Calculations on the reaction Co(CO)3(NO)* → Co(CO)3* + NO* on Si-terminated CoSi2(111) precovered with 16.1 Si per nm² (1.12 nm² cell) with r²SCAN+rVV10//rev-vdW-DF2 (remark: this method puts whole depositions too far uphill) yield a ΔE_rxn (species adsorbed separately) of 0.30 eV.

With optB88-vdW//r²SCAN+rVV10, we obtain for RuO4 adsorbed on a full inhibitor layer of trichloro(propyl)silane (bound by Si(nPr)Cl3 + H* → SiC3H7Cl2* + HCl; 2.6 per nm²), less one molecule per cell, on amorphous Si3N4 with 4.3 NH2 and 4.3 NH per nm² (1.16 nm² cell) (remark: not checked against measurements; one patch of a glass that a learned potential made; the slab has a lower form) an energy change on adsorption of the intact molecule (negative if bound) of -0.62 eV.

With r2SCAN, we obtain for a nearest-neighbor Mg_{Zn}–H_{i} pair in indium gallium zinc oxide (InGaZnO4) (space group P2/m) (Ga and Zn ordered in rows, charge +1, atom: Mg with 5 O at 1.94 to 2.16 Å, part of the defect) a ground-state q_Bader(Mg) of 1.67 e.

With r²SCAN on r²SCAN+rVV10 geometries, we obtain for a C atom (in CH2; bonded to 2 H, and to 3 Mo of the surface) of the adsorbed product of the step Me* → CH2* + H* (earlier: Me is adsorbed alone) on pristine molybdenum (110) substrate (adsorbate coverage of 0.89 per nm²) (remark: the product may have lower forms) a ground-state partial charge on C from Bader analysis of -0.89 e, a final-state partial charge on C from Bader analysis, including the charge of the core hole of -1.39 e and an increase in the adsorbate's Bader electron population with the core hole (an overestimate of the charge transfer) of 0.82.

With r²SCAN+rVV10, we obtain for the reaction Cl* + H* → HCl(g) (recombinative desorption) at the two atoms of one dimer (Si-Cl and Sn-H) on otherwise clean Si(001)-2×1 (2.36 nm² cell) a d(Cl–H) at the TS (bond formed) of 1.47 Å, a TS bond length of the Sn–H bond that is cleaved of 2.18 Å, a TS bond length of the Si–Cl bond that is cleaved of 2.37 Å and a lower bound on the imaginary mode frequency at the first-order saddle point of 377 cm⁻¹.

Calculations on a kink in the step along [1-10] on the (110) surface of Cu (space group Fm-3m) (unreconstructed, from the vicinal (15 17 -3) surface with kinks 7.6 Å apart and terraces 9.5 Å wide, for the Cu atom with 8 neighbours within 3.03 Å) with PBEsol yield an atomic shift from the bulk-truncated position perpendicular to the vicinal plane (positive toward the vacuum) of -0.04 Å, a mean bond-length relaxation (d − d_bulk)/d_bulk of -1.0 % and a centroid of the occupied d-projected DOS with respect to EF of -2.48 eV.

Calculations on a Cl atom (bonded to Ta, and to Si of the surface; one of 2 alike) of intact adsorbed TaCl5 on bare (100)-oriented silicon surface with asymmetric dimers in a primitive (2×2) pattern (adsorbate coverage of 0.85 per nm²) with r²SCAN+rVV10 (remark: partly dissociated, with a bond stretched by over 18%; at best metastable, as a reacted form is lower) yield a d(Cl–Ta) of 2.68 Å, a Cl–Si bond length to the surface of 2.29 Å and a perpendicular height above the outermost heavy atom of the adsorbate-free substrate of 1.6 Å.

Calculations on (benzene)(1,3-cyclohexadiene)ruthenium adsorbed on a full inhibitor layer of bis(dimethylamino)dimethylsilane (bound by SiMe2(NMe2)2 + H* → SiC4H12N* + C2H7N; 2.1 per nm²), less one molecule per cell, on amorphous SiO2 with 4.1 OH per nm² (1.45 nm² cell) with r²SCAN+rVV10 (remark: one patch of a glass that a learned potential made; the reference layer relaxed to a lower form; the slab has a lower form) yield a minimum H(molecule)–O(surface) distance of 2.38 Å, a Ru height of the precursor above the pristine layer's top heavy atom of 0.0 Å and a total Bader charge of the adsorbed molecule of 0.01 e.

With r2SCAN, we obtain for an O atom (bonded to 1 In and 2 Ga; 3.28 Å from the defect) at an O vacancy (charge +2; the missing O was bonded to 2 In and 1 Zn; nearest metals In at 2.3 Å, In at 2.6 Å, Zn at 2.8 Å, Ga at 2.9 Å and Ga at 3.4 Å) in a-In–Ga–Zn–O with cation ratio In:Ga:Zn = 3:2:1 (remark: such values missed their lab check; a learned potential made the glass) a C_Q(¹⁷O) of 4.45 MHz and a quadrupole asymmetry parameter η of 0.23.

Calculations on hexafluoroacetylacetone (enol) adsorbed on bare Co(0001) (adsorbed without dissociation, 0.68/nm²) with vdW-DF2 yield a minimum C-Co distance between adsorbate C and surface Co of 2.06 Å.

Calculations on a nearest-neighbor O_{N}–Va_{Si} pair in sinoite (disilicon dinitride oxide) (charge -2, spin 1/2, about C1 symmetry, nucleus: Si with 2 O at 1.65 to 1.67 Å and 2 N at 1.66 to 1.75 Å, part of the defect, 1.66 Å from the atom with the most spin) with HSE06 (remark: the isotropic part lacks core polarization) yield a weakest principal silicon-29 hyperfine coupling of 16.9 MHz, a median-magnitude eigenvalue of A(²⁹Si) of 24.1 MHz and a ²⁹Si A-tensor eigenvalue of greatest magnitude of 24.9 MHz.

Calculations on an O atom (bonded to 2 Si at 1.64 to 1.67 Å with an angle of 141°; 3.4 Å from the defect's centre; 1.0 Å into the amorphous SiO2 from the Si/SiO2 interface at the channel's upper face) at a Si dangling bond (backed by three Si) (charge 0; spin moment 1 μB; 0.6 Å into the Si from the Si/SiO2 interface at the channel's upper face) in a stack of HfO2/SiO2/Si(001) with r²SCAN ΔSCF on HSE06 geometries (remark: atoms' shifts narrowly missed their lab check; one small model of the interface; the mean of any spin-split line) yield an O 1s core-level shift relative to the same atom in the defect-free structure of -0.02 eV.